* TaTe₅ (space group Cmcm): optB86b-vdW net magnetic moment μ 0.00 μB per atom